Computed values

Q: What does PBEsol give for RuRh₃Co₂ intermetallic in P3m1 (remark: without LO-TO splitting)?
A: The highest Γ-point phonon frequency is 298 1/cm.

Task: estimate the r2SCAN result for Na substituting for Cu (site 1 of 2) in famatinite Cu3SbS4 in I-42m (1 in 12).
Answer: energy of substitution -1.1 eV

Task: estimate the HSE06 result for the (100) surface of FeCo₂Pt intermetallic in I-4m2 (5.4 Å thin film).
Answer: near-Fermi-level density of states (DOS, window half-width ≈ 0.2 eV) 0.321 states/eV per atom, spin polarization P close to the Fermi level -22.80 % and highest spin magnetic moment among all atomic sites 3.498 Bohr magnetons

Q: What does r2SCAN+rVV10 give for the (001) surface of FeAl in Imma (16.3 Å film)?
A: The E_surf is 1.9 J/m^2.